Relaxed structures from a DFT study of interstitial H near the interface of GeO2 on Ge(111)

They can include metastable forms and reference structures, such as a clean host or a free molecule. Learned potentials proposed many of the starting structures, and made any amorphous part.

A periodic cell (Ge119H5O64, net moment 1 μB), relaxed in r2SCAN:
188
Lattice="12.0419 0 0 -2.007 10.4286 0 0.332 0.7601 27.855" pbc="T T T"
Ge 4.237 0.203 0.782
Ge 6.21 3.672 0.813
Ge 2.116 3.605 0.929
Ge 4.127 7.21 0.856
Ge 11.946 0.288 0.978
Ge 0.007 7.144 0.971
Ge 10.12 3.741 1.13
Ge 8.158 0.223 1.166
Ge 8.198 7.268 1.197
Ge 0.06 9.549 1.465
Ge 4.177 2.513 1.629
Ge 2.112 6.004 1.582
Ge 6.119 6.022 1.608
Ge 0.092 2.563 1.826
Ge 4.108 9.454 1.79
Ge 8.116 2.559 1.852
Ge 10.126 6.023 1.975
Ge 8.107 9.522 2.039
Ge 0.089 9.534 4.031
Ge 4.139 2.535 4.116
Ge 2.093 6.014 4.079
Ge 6.115 6.015 4.109
Ge 4.11 9.494 4.228
Ge 0.107 2.559 4.262
Ge 8.108 2.573 4.286
Ge 10.129 6.016 4.382
Ge 8.129 9.51 4.426
Ge 4.098 4.862 4.93
Ge 2.064 8.333 4.944
Ge 2.127 1.381 4.98
Ge 6.101 1.383 5.035
Ge 10.124 1.429 5.094
Ge 0.134 4.869 5.061
Ge 8.069 4.886 5.088
Ge 6.088 8.3 5.055
Ge 10.181 8.363 5.081
Ge 4.088 4.858 7.402
Ge 2.075 8.332 7.437
Ge 2.113 1.385 7.461
Ge 6.109 1.394 7.483
Ge 10.115 1.424 7.526
Ge 0.123 4.859 7.507
Ge 8.072 4.888 7.535
Ge 6.088 8.309 7.505
Ge 10.144 8.351 7.539
Ge 12.123 0.255 8.3
Ge 2.125 3.697 8.322
Ge 6.049 3.71 8.31
Ge 10.108 3.752 8.299
Ge 4.065 7.147 8.284
Ge 0.096 7.164 8.325
Ge 2.102 10.649 8.277
Ge 6.102 10.641 8.286
Ge 8.101 7.199 8.361
Ge 10.09 3.764 10.74
Ge 6.112 10.645 10.738
Ge 2.118 10.656 10.733
Ge 10.104 10.704 10.748
Ge 2.13 3.71 10.805
Ge 6.024 3.707 10.772
Ge 0.083 7.149 10.771
Ge 4.075 7.127 10.755
Ge 8.071 7.195 10.838
Ge 8.062 2.561 11.447
Ge 0.083 9.499 11.425
Ge 0.063 2.618 11.524
Ge 4.109 9.441 11.511
Ge 10.094 6.057 11.636
Ge 8.118 9.527 11.623
Ge 4.084 2.491 11.719
Ge 2.077 6.021 11.682
Ge 6.051 5.991 11.679
Ge 0.071 9.495 13.821
Ge 8.067 2.593 13.854
Ge 0.053 2.655 13.956
Ge 4.154 9.418 13.951
Ge 10.042 6.053 14.101
Ge 8.143 9.56 14.101
Ge 6.004 5.919 14.18
Ge 2.028 6.045 14.181
Ge 4.066 2.415 14.251
Ge 1.899 1.3 14.746
Ge 10.06 1.526 14.677
Ge 6.222 1.264 14.758
Ge 8.067 4.813 14.822
Ge 6.189 8.277 14.823
Ge 10.185 8.4 14.8
Ge 2.049 8.459 14.768
Ge -0.019 4.919 14.943
Ge 3.937 4.727 15.041
H 8.195 4.66 16.334
O 6.79 0.649 16.373
O 1.249 1.095 16.42
O 9.864 2.104 16.369
O 1.921 9.012 16.537
O 6.509 8.31 16.648
O 10.626 8.593 16.555
O 3.715 4.505 16.812
H 4.211 8.568 16.902
Ge 0.208 5.218 17.416
O 4.062 7.714 17.357
Ge -1.279 10.138 17.357
O 1.531 6.418 17.62
O 6.151 5.613 17.704
Ge 5.821 7.299 17.869
Ge 2.219 7.946 17.873
Ge 6.977 1.25 17.989
Ge 10.154 1.48 17.954
O 6.336 2.879 17.964
O 9.158 10.482 17.988
O 1.153 3.904 18.156
Ge 2.898 3.908 18.217
O 10.964 5.895 18.416
O 3.293 2.225 18.521
O -0.054 10.013 18.614
O 8.583 1.141 18.656
O 10.952 2.769 18.823
Ge 6.799 4.351 18.761
O 8.534 4.437 18.826
O 4.021 10.518 18.87
O 8.558 7.201 19.282
Ge 9.549 5.748 19.407
Ge 2.493 1.011 19.504
O 3.5 4.918 19.534
O 5.875 7.826 19.509
O 2.373 8.408 19.522
Ge 3.077 9.897 20.178
O 1.11 1.533 20.407
Ge 11.77 2.583 20.365
O 6.162 4.359 20.382
Ge 7.418 7.962 20.377
O 7.741 9.659 20.406
O 1.748 10.933 20.603
Ge 4.507 4.619 20.923
O 0.288 4.095 20.998
O 9.923 5.546 21.086
O 10.481 1.922 21.349
O 4.068 9.586 21.554
O 0.414 6.769 21.676
Ge 7.958 10.741 21.758
O 3.947 3.257 21.858
Ge -0.582 5.322 21.911
O 4.573 6.055 21.899
O 7.28 7.117 21.897
O 0.265 9.542 22.585
O 9.301 10.011 22.607
O 6.449 10.812 22.618
Ge 5.904 6.638 22.878
Ge 0.819 7.915 22.92
Ge 3.907 9.019 23.207
H 11.206 4.944 23.346
O 2.525 7.95 23.259
O 2.078 1.833 23.394
Ge 3.387 2.986 23.488
H 6.598 11.066 23.542
O 5.275 8.047 23.683
O 6.37 5.383 24.029
Ge 0.066 10.61 23.964
O 2.782 4.48 24.166
O -0.104 7.456 24.332
Ge 9.205 9.788 24.322
O 4 10.341 24.346
O 8.768 8.126 24.523
O 4.659 2.407 24.552
O 8.001 10.883 24.95
O -1.301 10.253 24.964
O 1.332 10.329 25.137
Ge 4.824 0.804 25.275
O 9.97 3.103 25.727
Ge 2.933 5.07 25.807
Ge 6.187 5.458 25.787
O 9.241 5.767 25.849
Ge 0.425 6.76 25.829
O -0.126 5.103 25.886
O 2.16 6.632 25.926
Ge 8.508 7.328 26.039
O 4.532 5.527 26.283
O 6.802 7.022 26.278
Ge 10.13 1.482 26.363
Ge 10.356 4.601 26.566
O 5.232 0.953 26.944
O 6.861 4.25 26.872
O 2.368 3.951 27.016
O -0.155 7.78 27.096
O 8.71 0.993 27.244
O 11.68 1.335 27.157
H 4.446 8.132 27.194
O 8.948 8.399 27.326

A periodic cell (Ge119H5O64, charge -1), relaxed in r2SCAN:
188
Lattice="12.0419 0 0 -2.007 10.4286 0 0.332 0.7601 27.855" pbc="T T T"
Ge 4.228 0.166 0.783
Ge 6.208 3.697 0.769
Ge 2.121 3.61 0.903
Ge 4.12 7.221 0.862
Ge 11.918 0.295 0.978
Ge -0.001 7.136 0.965
Ge 10.104 3.749 1.125
Ge 8.136 0.233 1.183
Ge 8.192 7.275 1.191
Ge 0.031 9.543 1.468
Ge 4.18 2.507 1.586
Ge 2.106 6.006 1.584
Ge 6.111 6.03 1.604
Ge 0.085 2.576 1.806
Ge 8.095 2.576 1.843
Ge 4.097 9.454 1.822
Ge 10.114 6.026 1.978
Ge 8.086 9.523 2.047
Ge 0.077 9.519 4.046
Ge 4.138 2.521 4.092
Ge 2.087 6.005 4.085
Ge 6.109 6.005 4.109
Ge 0.1 2.552 4.245
Ge 8.094 2.576 4.279
Ge 4.103 9.488 4.254
Ge 10.122 6.01 4.386
Ge 8.113 9.5 4.434
Ge 4.089 4.846 4.934
Ge 2.117 1.379 4.979
Ge 6.093 1.385 5.045
Ge 2.054 8.323 4.962
Ge 10.11 1.427 5.084
Ge 0.123 4.856 5.067
Ge 8.058 4.883 5.1
Ge 6.074 8.284 5.073
Ge 10.162 8.356 5.102
Ge 4.077 4.847 7.412
Ge 2.104 1.381 7.464
Ge 6.095 1.395 7.493
Ge 10.098 1.415 7.513
Ge 0.108 4.838 7.513
Ge 8.059 4.874 7.55
Ge 2.069 8.321 7.451
Ge 6.072 8.298 7.521
Ge 10.136 8.34 7.563
Ge 12.104 0.256 8.298
Ge 2.112 3.691 8.341
Ge 6.034 3.706 8.338
Ge 10.091 3.73 8.313
Ge 0.095 7.143 8.33
Ge 4.053 7.133 8.314
Ge 2.091 10.646 8.281
Ge 6.086 10.636 8.289
Ge 8.081 7.187 8.376
Ge 2.105 10.647 10.73
Ge 6.089 10.634 10.738
Ge 10.082 10.701 10.742
Ge 2.117 3.714 10.827
Ge 6.005 3.698 10.803
Ge 10.069 3.727 10.755
Ge 0.102 7.125 10.77
Ge 4.059 7.12 10.792
Ge 8.057 7.175 10.85
Ge 0.057 9.487 11.38
Ge 8.026 2.536 11.494
Ge 4.089 9.446 11.543
Ge 0.053 2.61 11.552
Ge 10.095 6.034 11.594
Ge 8.092 9.516 11.626
Ge 4.055 2.472 11.741
Ge 6.031 5.985 11.732
Ge 2.079 6.013 11.768
Ge 0.078 9.431 13.751
Ge 8.021 2.533 13.912
Ge 0.077 2.642 13.993
Ge 10.066 6.004 14.036
Ge 4.118 9.396 13.982
Ge 8.114 9.52 14.104
Ge 4.041 2.39 14.278
Ge 6.023 5.912 14.256
Ge 2.026 6.065 14.311
Ge 10.067 1.498 14.632
Ge 1.89 1.204 14.746
Ge 10.174 8.345 14.704
Ge 8.102 4.787 14.801
Ge 6.157 1.216 14.872
Ge 6.124 8.298 14.865
Ge 2.022 8.491 14.855
Ge -0.032 4.911 14.996
Ge 3.95 4.702 15.106
O 9.841 2.069 16.311
H 8.367 4.664 16.291
O 1.677 9.507 16.27
O 1.145 0.946 16.36
O 6.517 0.627 16.541
O 10.596 8.438 16.454
O 6.357 8.432 16.637
O 3.894 4.194 16.828
H 2.188 9.362 17.099
O 1.399 6.859 17.326
Ge -1.357 9.968 17.291
Ge 0.328 5.489 17.392
O 3.963 7.088 17.393
O 6.644 3.092 17.623
O 6.477 5.8 17.599
O 9.005 10.275 17.729
Ge 5.614 7.325 17.778
Ge 10.153 1.356 17.86
Ge 6.965 1.42 18.026
O 1.238 4.113 18.082
Ge 2.919 3.704 18.181
O 3.041 1.97 18.369
O 11.113 5.969 18.531
O 8.59 1.106 18.583
Ge 6.985 4.481 18.601
O 11.119 2.547 18.698
Ge 2.626 7.191 18.747
O 2.798 9.098 18.675
O -0.348 9.876 18.708
O 8.716 4.515 18.804
O 8.676 7.327 19.279
Ge 9.639 5.867 19.418
O 5.867 7.869 19.427
Ge 2.324 0.85 19.522
O 6.036 1.082 19.451
O 3.557 4.47 19.621
Ge 3.102 10.144 20.012
O 6.341 4.352 20.23
Ge 11.722 2.538 20.333
Ge 7.401 8.013 20.257
O 7.717 9.72 20.341
O 1.074 1.519 20.529
O 1.582 10.788 20.612
O 0.215 4.089 20.897
Ge 4.726 4.439 20.886
O 9.921 5.651 21.123
O 10.366 1.982 21.3
O 3.949 9.475 21.397
O 0.439 6.748 21.682
Ge 7.859 10.789 21.696
O 4.649 5.932 21.791
O 7.275 7.198 21.816
Ge -0.582 5.307 21.877
O 4.394 3.134 22.008
O 0.144 9.512 22.607
O 9.218 10.102 22.568
O 6.357 10.81 22.574
Ge 5.909 6.654 22.763
Ge 0.779 7.91 22.919
Ge 3.857 9.025 23.069
O 2.234 1.857 23.346
H 11.266 4.881 23.311
O 2.469 7.986 23.301
Ge 3.571 2.97 23.526
H 6.495 11.065 23.497
O 5.207 8.032 23.567
Ge 0.073 10.65 23.932
O 6.396 5.454 23.992
O 2.916 4.478 24.142
O 3.952 10.35 24.229
O -0.131 7.418 24.34
Ge 9.186 9.878 24.272
O 8.853 8.194 24.515
O 4.677 2.395 24.767
O -1.348 10.445 24.906
O 7.936 10.886 24.965
O 1.296 10.302 25.139
Ge 4.823 0.718 25.288
O 9.918 3.12 25.745
Ge 6.215 5.536 25.739
Ge 2.994 5.082 25.779
O 9.276 5.821 25.837
Ge 0.434 6.731 25.82
O -0.112 5.073 25.932
O 2.168 6.615 25.913
Ge 8.55 7.389 26.012
O 6.841 7.092 26.248
O 4.571 5.586 26.291
Ge 10.079 1.492 26.364
Ge 10.34 4.618 26.564
O 6.892 4.325 26.839
O 2.418 3.967 26.994
O 3.234 11.148 26.972
O -0.141 7.758 27.093
O 11.624 1.355 27.174
H 4.436 8.156 27.204
O 8.667 1.002 27.262
O 8.973 8.425 27.339

A periodic cell (Ge119H5O64, charge +1), relaxed in HSE06:
188
Lattice="12.0419 0 0 -2.007 10.4286 0 0.332 0.7601 27.855" pbc="T T T"
Ge 4.208 0.216 0.828
Ge 6.197 3.689 0.832
Ge 4.117 7.225 0.877
Ge 11.924 0.305 0.998
Ge 2.105 3.626 0.958
Ge 0 7.161 0.996
Ge 10.101 3.758 1.146
Ge 8.146 0.243 1.189
Ge 8.187 7.278 1.217
Ge 0.031 9.565 1.498
Ge 2.102 6.025 1.61
Ge 6.108 6.037 1.624
Ge 4.165 2.533 1.653
Ge 0.074 2.584 1.836
Ge 4.097 9.472 1.807
Ge 8.102 2.579 1.875
Ge 10.116 6.038 1.993
Ge 8.091 9.532 2.059
Ge 4.138 2.542 4.137
Ge 2.092 6.025 4.102
Ge 6.113 6.021 4.122
Ge 0.081 9.539 4.061
Ge 4.107 9.505 4.247
Ge 0.101 2.568 4.27
Ge 8.106 2.588 4.307
Ge 10.129 6.029 4.399
Ge 8.12 9.519 4.446
Ge 4.095 4.869 4.942
Ge 2.117 1.394 4.995
Ge 2.06 8.344 4.962
Ge 6.101 1.396 5.054
Ge 10.122 1.441 5.107
Ge 0.129 4.878 5.073
Ge 8.067 4.902 5.103
Ge 6.081 8.304 5.067
Ge 10.169 8.375 5.104
Ge 4.091 4.864 7.407
Ge 2.078 8.34 7.446
Ge 2.11 1.395 7.472
Ge 6.112 1.408 7.499
Ge 10.126 1.436 7.535
Ge 0.117 4.867 7.515
Ge 8.073 4.898 7.548
Ge 6.088 8.321 7.514
Ge 10.144 8.362 7.562
Ge 4.108 0.233 8.27
Ge 8.119 0.229 8.279
Ge 12.126 0.265 8.326
Ge 2.121 3.712 8.315
Ge 6.052 3.725 8.32
Ge 10.105 3.76 8.309
Ge 0.1 7.173 8.329
Ge 4.068 7.152 8.283
Ge 8.095 7.21 8.371
Ge 10.089 3.765 10.748
Ge 4.088 7.132 10.746
Ge 2.126 10.669 10.715
Ge 6.135 10.663 10.723
Ge 2.129 3.724 10.786
Ge 6.033 3.721 10.777
Ge 0.095 7.158 10.772
Ge 8.077 7.203 10.846
Ge 10.116 10.706 10.778
Ge 0.109 9.506 11.44
Ge 0.068 2.631 11.522
Ge 8.057 2.566 11.471
Ge 4.127 9.461 11.458
Ge 10.102 6.065 11.624
Ge 8.113 9.534 11.647
Ge 4.075 2.505 11.68
Ge 2.091 6.034 11.676
Ge 6.054 6.006 11.696
Ge 0.102 9.497 13.845
Ge 8.084 2.597 13.885
Ge 4.237 9.454 13.882
Ge 0.074 2.672 13.952
Ge 10.069 6.055 14.08
Ge 8.14 9.545 14.134
Ge 4.058 2.428 14.187
Ge 6.037 5.925 14.205
Ge 2.064 6.038 14.184
Ge 1.909 1.306 14.745
Ge 6.187 1.293 14.727
Ge 10.09 1.527 14.666
Ge 2.157 8.472 14.668
Ge 8.104 4.825 14.84
Ge 10.201 8.396 14.789
Ge 0 4.937 14.945
Ge 6.165 8.276 14.894
Ge 3.968 4.718 15.038
O 9.923 2.136 16.336
H 8.265 4.681 16.348
O 6.39 0.653 16.421
O 1.266 1.066 16.401
O 10.624 8.598 16.523
O 2.346 9.127 16.567
H 3.062 9.809 16.613
O 6.304 8.317 16.687
O 3.715 4.298 16.752
O 1.16 6.91 17.306
Ge -1.308 10.127 17.344
Ge 0.202 5.41 17.367
O 3.943 7.096 17.446
O 6.279 5.617 17.71
Ge 10.152 1.474 17.914
Ge 5.633 7.225 17.867
Ge 2.456 7.847 17.897
O 9.107 10.45 17.891
Ge 6.905 1.248 17.989
O 6.363 2.896 17.982
Ge 2.91 3.911 18.231
O 1.208 4.252 18.217
O 10.87 5.91 18.309
O 8.552 1.1 18.501
O 3.12 2.212 18.535
O -0.122 10.018 18.62
O 11.019 2.692 18.803
Ge 6.837 4.359 18.787
O 8.564 4.436 18.896
O 4.008 10.556 18.953
O 8.549 7.245 19.287
Ge 9.536 5.803 19.401
O 3.587 4.867 19.532
O 5.813 7.793 19.491
O 2.405 8.417 19.514
Ge 2.403 0.984 19.552
Ge 3.043 9.9 20.223
Ge 7.349 7.967 20.332
Ge 11.702 2.542 20.409
O 6.194 4.328 20.403
O 7.62 9.672 20.41
O 1.035 1.486 20.475
O 1.691 10.916 20.599
O 0.224 4.048 21.036
Ge 4.551 4.585 20.95
O 9.963 5.642 21.062
O 10.365 1.909 21.325
O 3.995 9.634 21.625
O 0.466 6.724 21.725
Ge 7.854 10.735 21.764
O 3.969 3.242 21.885
Ge -0.593 5.323 21.923
O 4.589 6.01 21.932
O 7.25 7.127 21.86
O 0.256 9.508 22.61
O 9.205 10.019 22.601
O 6.379 10.837 22.667
Ge 5.916 6.638 22.877
Ge 0.827 7.892 22.954
O 2.522 7.948 23.308
Ge 3.899 9.014 23.257
O 2.095 1.815 23.388
H 11.147 4.954 23.352
Ge 3.397 2.964 23.505
H 8.563 0.656 23.584
O 5.278 8.043 23.674
Ge 0.052 10.601 23.962
O 6.401 5.417 24.055
O 2.783 4.438 24.206
Ge 9.166 9.805 24.312
O -0.099 7.442 24.362
O 3.981 10.287 24.445
O 4.659 2.368 24.562
O 8.754 8.147 24.552
O -1.34 10.282 24.927
O 7.978 10.891 24.977
O 1.298 10.327 25.149
Ge 4.793 0.783 25.311
O 9.968 3.113 25.764
Ge 2.936 5.064 25.823
Ge 6.188 5.477 25.801
O -0.138 5.121 25.949
O 9.228 5.783 25.884
O 2.156 6.615 25.948
Ge 0.429 6.766 25.86
Ge 8.496 7.343 26.056
O 4.533 5.525 26.28
O 6.8 7.03 26.317
Ge 10.12 1.49 26.379
Ge 10.339 4.616 26.583
O 6.843 4.277 26.905
O 5.145 0.959 26.989
O 2.377 3.976 27.059
O -0.121 7.8 27.124
O 11.66 1.325 27.184
H 4.429 8.142 27.215
O 8.71 1.019 27.28
O 8.948 8.384 27.358

A periodic cell (Ge119H5O64, net moment 1 μB), relaxed in HSE06:
188
Lattice="12.0419 0 0 -2.007 10.4286 0 0.332 0.7601 27.855" pbc="T T T"
Ge 4.199 0.217 0.848
Ge 6.192 3.677 0.807
Ge 4.11 7.211 0.867
Ge 11.923 0.29 0.987
Ge 2.105 3.611 0.959
Ge -0.007 7.142 0.981
Ge 10.099 3.744 1.128
Ge 8.141 0.228 1.171
Ge 8.183 7.264 1.198
Ge 0.025 9.544 1.488
Ge 2.096 6.01 1.604
Ge 6.104 6.022 1.611
Ge 4.164 2.528 1.668
Ge 0.069 2.568 1.827
Ge 4.092 9.457 1.801
Ge 8.095 2.565 1.854
Ge 10.108 6.022 1.982
Ge 8.085 9.518 2.043
Ge 0.074 9.508 4.046
Ge 4.133 2.526 4.144
Ge 2.085 6.003 4.098
Ge 6.107 6 4.11
Ge 4.102 9.483 4.24
Ge 0.094 2.544 4.26
Ge 8.096 2.568 4.289
Ge 10.12 6.004 4.388
Ge 8.113 9.499 4.43
Ge 4.09 4.853 4.945
Ge 2.111 1.36 4.977
Ge 2.054 8.321 4.959
Ge 6.096 1.373 5.051
Ge 10.11 1.42 5.093
Ge 0.12 4.853 5.066
Ge 8.058 4.878 5.097
Ge 6.077 8.282 5.058
Ge 10.158 8.351 5.093
Ge 2.102 1.344 7.446
Ge 4.084 4.839 7.408
Ge 2.07 8.31 7.444
Ge 6.103 1.376 7.496
Ge 10.109 1.407 7.521
Ge 0.11 4.832 7.506
Ge 8.063 4.868 7.544
Ge 6.083 8.292 7.504
Ge 10.131 8.333 7.548
Ge 12.109 0.237 8.312
Ge 2.115 3.653 8.28
Ge 6.042 3.692 8.321
Ge 10.096 3.728 8.306
Ge 0.085 7.141 8.315
Ge 4.066 7.13 8.283
Ge 2.094 10.628 8.276
Ge 6.101 10.625 8.28
Ge 8.087 7.179 8.369
Ge 2.127 3.644 10.737
Ge 10.081 3.73 10.748
Ge 4.081 7.109 10.745
Ge 2.117 10.62 10.725
Ge 6.11 10.621 10.726
Ge 6.022 3.683 10.779
Ge 0.081 7.123 10.753
Ge 8.067 7.169 10.845
Ge 10.095 10.67 10.764
Ge 0.08 9.472 11.429
Ge 8.048 2.527 11.465
Ge 0.062 2.592 11.522
Ge 4.112 9.428 11.513
Ge 2.081 5.95 11.574
Ge 10.093 6.029 11.624
Ge 8.095 9.5 11.645
Ge 4.071 2.454 11.692
Ge 6.042 5.972 11.689
Ge 0.121 9.409 13.824
Ge 8.066 2.546 13.88
Ge 0.092 2.639 13.961
Ge 2.071 5.973 14.027
Ge 4.133 9.376 13.952
Ge 10.072 6.015 14.086
Ge 8.11 9.512 14.133
Ge 4.069 2.369 14.216
Ge 6.031 5.898 14.196
Ge 10.092 1.502 14.646
Ge 1.916 1.226 14.724
Ge 2.087 8.306 14.722
Ge 6.195 1.225 14.779
Ge 8.094 4.782 14.825
Ge 10.182 8.37 14.765
Ge 0.047 4.937 14.921
Ge 6.119 8.255 14.889
Ge 3.948 4.687 14.975
O 9.909 2.134 16.31
H 8.225 4.643 16.337
O 1.247 1.016 16.375
O 6.513 0.692 16.487
O 10.579 8.567 16.509
O 3.678 4.401 16.715
O 6.292 8.29 16.678
H 3.089 10.016 16.994
O 2.248 9.534 17.095
Ge 0.256 5.543 17.336
Ge -1.335 10.094 17.329
O 1.074 7.095 17.528
O 3.863 7.209 17.472
O 6.21 5.644 17.743
Ge 10.181 1.505 17.893
Ge 5.555 7.256 17.871
O 9.073 10.445 17.852
O 6.324 2.927 18.04
Ge 2.425 8.038 18.015
Ge 6.955 1.309 18.061
O 10.763 5.851 18.109
Ge 2.898 3.954 18.189
O 1.213 4.361 18.214
O 3.053 2.237 18.422
O 8.605 1.234 18.575
O -0.223 10.018 18.67
O 11.1 2.702 18.759
Ge 6.807 4.403 18.813
O 8.533 4.471 18.922
O 4.162 10.621 19.113
O 8.538 7.291 19.22
Ge 9.534 5.853 19.312
Ge 2.397 1.014 19.487
O 3.614 4.852 19.512
O 5.796 7.828 19.493
O 2.54 8.404 19.716
Ge 7.349 7.984 20.293
Ge 3.075 9.971 20.287
Ge 11.739 2.572 20.379
O 6.2 4.373 20.447
O 7.631 9.686 20.398
O 3.712 0.574 20.524
O 1.099 1.564 20.489
O 0.226 4.085 21.02
Ge 4.544 4.603 20.952
O 10.03 5.781 20.962
O 10.403 1.929 21.291
O 0.546 6.736 21.721
Ge 7.882 10.76 21.735
O 7.262 7.122 21.816
O 3.922 9.849 21.78
O 3.962 3.257 21.884
Ge -0.58 5.382 21.871
O 4.571 6.027 21.942
O 0.346 9.519 22.612
O 9.232 10.035 22.578
O 6.427 10.884 22.666
Ge 5.929 6.653 22.843
Ge 0.902 7.895 22.953
H 11.088 5.029 23.287
Ge 3.932 9.046 23.317
O 2.104 1.814 23.416
O 2.584 7.939 23.366
Ge 3.413 2.957 23.5
H 8.64 0.68 23.584
O 5.34 8.079 23.64
O 6.41 5.432 24.032
Ge 0.088 10.595 23.967
O 2.799 4.426 24.215
O -0.06 7.446 24.343
Ge 9.189 9.799 24.283
O 4.698 2.348 24.524
O 8.771 8.142 24.529
O 4.029 10.235 24.594
O -1.314 10.249 24.911
O 8.002 10.88 24.963
O 1.318 10.339 25.176
Ge 4.815 0.794 25.339
O 9.963 3.101 25.753
Ge 2.947 5.054 25.828
Ge 6.195 5.481 25.776
Ge 0.433 6.751 25.843
O -0.139 5.107 25.916
O 9.232 5.778 25.866
O 2.157 6.597 25.972
Ge 8.505 7.342 26.034
O 4.544 5.534 26.268
O 6.81 7.031 26.298
Ge 10.126 1.477 26.366
Ge 10.341 4.607 26.564
O 6.843 4.275 26.88
O 5.126 1.051 27.013
O 2.396 3.958 27.059
O -0.137 7.77 27.111
O 11.666 1.317 27.17
H 4.419 8.131 27.205
O 8.715 0.999 27.261
O 8.953 8.378 27.341

A periodic cell (Ge119H5O64, charge -1), relaxed in HSE06:
188
Lattice="12.0419 0 0 -2.007 10.4286 0 0.332 0.7601 27.855" pbc="T T T"
Ge 6.192 3.677 0.773
Ge 4.199 0.223 0.853
Ge 4.108 7.205 0.858
Ge 11.925 0.288 0.977
Ge 2.112 3.602 0.961
Ge -0.008 7.131 0.968
Ge 10.096 3.74 1.119
Ge 8.139 0.221 1.159
Ge 8.183 7.262 1.179
Ge 0.026 9.537 1.476
Ge 2.095 6.002 1.599
Ge 6.105 6.016 1.598
Ge 4.172 2.529 1.677
Ge 0.069 2.564 1.821
Ge 8.089 2.561 1.837
Ge 4.091 9.45 1.794
Ge 10.105 6.018 1.974
Ge 8.086 9.515 2.032
Ge 0.073 9.5 4.035
Ge 4.137 2.524 4.149
Ge 2.083 5.997 4.093
Ge 6.108 5.993 4.1
Ge 4.102 9.476 4.234
Ge 0.093 2.537 4.254
Ge 8.093 2.562 4.275
Ge 10.117 5.999 4.38
Ge 8.113 9.493 4.418
Ge 4.089 4.851 4.945
Ge 2.11 1.352 4.97
Ge 6.098 1.365 5.05
Ge 2.052 8.315 4.954
Ge 10.107 1.414 5.088
Ge 0.117 4.846 5.063
Ge 8.056 4.87 5.092
Ge 6.079 8.277 5.051
Ge 10.158 8.347 5.088
Ge 2.1 1.334 7.44
Ge 4.082 4.835 7.407
Ge 2.069 8.302 7.439
Ge 6.103 1.366 7.493
Ge 10.105 1.395 7.519
Ge 0.105 4.822 7.504
Ge 8.062 4.859 7.541
Ge 6.085 8.286 7.496
Ge 10.13 8.327 7.543
Ge 12.107 0.231 8.316
Ge 2.112 3.642 8.275
Ge 6.039 3.683 8.316
Ge 10.091 3.714 8.311
Ge 0.082 7.132 8.308
Ge 4.069 7.128 8.28
Ge 2.093 10.621 8.273
Ge 6.097 10.615 8.29
Ge 8.087 7.171 8.366
Ge 2.125 3.634 10.731
Ge 0.086 7.115 10.742
Ge 4.079 7.112 10.738
Ge 2.113 10.604 10.721
Ge 6.095 10.601 10.74
Ge 6.013 3.673 10.773
Ge 10.074 3.71 10.757
Ge 8.068 7.158 10.842
Ge 10.097 10.657 10.771
Ge 0.08 9.458 11.436
Ge 8.03 2.511 11.474
Ge 0.064 2.584 11.531
Ge 2.088 5.937 11.555
Ge 10.097 6.014 11.616
Ge 4.098 9.42 11.55
Ge 4.068 2.439 11.69
Ge 6.039 5.964 11.68
Ge 8.093 9.489 11.65
Ge 0.215 9.334 13.821
Ge 8.023 2.512 13.896
Ge 0.106 2.652 13.977
Ge 2.11 6.068 13.987
Ge 4.011 9.298 13.99
Ge 10.08 6 14.078
Ge 8.107 9.497 14.141
Ge 4.061 2.35 14.218
Ge 6.03 5.887 14.186
Ge 10.086 1.505 14.6
Ge 1.912 1.169 14.673
Ge 10.21 8.365 14.716
Ge 6.159 1.154 14.811
Ge 8.093 4.765 14.809
Ge 3.926 4.683 14.936
Ge 0.109 4.997 14.886
Ge 6.078 8.259 14.854
Ge 2.048 8.259 15.08
O 9.871 2.159 16.255
H 8.211 4.652 16.325
O 1.31 0.965 16.353
O 10.643 8.52 16.468
O 6.381 0.651 16.559
O 6.245 8.289 16.646
O 3.71 4.453 16.702
H 2.919 10.08 17.181
Ge 0.281 5.611 17.335
Ge -1.359 10.061 17.271
O 3.812 7.272 17.543
O 8.994 10.37 17.619
O 2.162 9.732 17.683
Ge 10.155 1.449 17.8
O 6.192 5.692 17.798
O 6.422 2.984 17.932
Ge 5.52 7.302 17.877
O 10.687 5.729 17.967
O 1.005 7.076 18.016
Ge 6.929 1.326 18.079
Ge 2.884 3.939 18.133
O 1.188 4.287 18.077
Ge 2.402 8.064 18.217
O 3.08 2.221 18.362
O 8.601 1.173 18.508
O 11.123 2.583 18.684
O -0.421 10.056 18.736
Ge 6.812 4.423 18.816
O 8.524 4.515 19.053
O 8.517 7.337 19.094
Ge 9.544 5.925 19.241
Ge 2.374 1.026 19.434
O 4.237 10.875 19.388
O 3.533 4.829 19.504
O 5.807 7.947 19.468
O 2.726 8.387 19.919
Ge 7.381 8.023 20.228
Ge 11.739 2.592 20.308
O 6.141 4.293 20.419
O 7.751 9.705 20.376
Ge 3.068 10.047 20.353
O 1.169 1.712 20.485
O 1.619 10.977 20.517
O 0.122 4.178 20.838
Ge 4.496 4.579 20.919
O 10.114 6.076 20.866
O 10.44 1.96 21.286
O 0.665 6.707 21.741
O 7.276 7.099 21.723
Ge 7.944 10.782 21.718
Ge -0.581 5.458 21.78
O 3.925 3.246 21.875
O 4.571 6.013 21.9
O 3.769 10.043 21.944
O 0.397 9.489 22.644
O 9.296 10.082 22.583
O 6.476 10.867 22.635
Ge 5.942 6.656 22.765
Ge 0.977 7.872 22.974
H 11.028 5.047 23.166
O 2.644 7.916 23.443
Ge 3.955 9.07 23.354
O 2.111 1.786 23.458
Ge 3.426 2.924 23.496
O 5.396 8.114 23.539
H 8.676 0.652 23.557
O 6.422 5.457 23.986
Ge 0.124 10.562 23.993
O 2.818 4.393 24.223
O -0.027 7.407 24.335
Ge 9.224 9.804 24.279
O 4.74 2.308 24.482
O 8.786 8.146 24.503
O 4.083 10.175 24.712
O -1.278 10.206 24.938
O 8.026 10.875 24.955
O 1.357 10.324 25.205
Ge 4.853 0.785 25.356
O 9.938 3.094 25.75
Ge 6.207 5.494 25.731
Ge 2.965 5.032 25.827
O 9.249 5.785 25.845
Ge 0.439 6.715 25.841
O -0.135 5.071 25.913
O 2.159 6.563 26.003
Ge 8.518 7.347 26.009
O 4.559 5.546 26.234
O 6.821 7.04 26.264
Ge 10.124 1.471 26.358
Ge 10.335 4.599 26.555
O 6.851 4.288 26.843
O 5.121 1.128 27.022
O 2.436 3.931 27.064
O -0.147 7.736 27.103
O 8.716 0.976 27.249
O 11.666 1.33 27.162
H 4.415 8.127 27.196
O 8.956 8.38 27.323
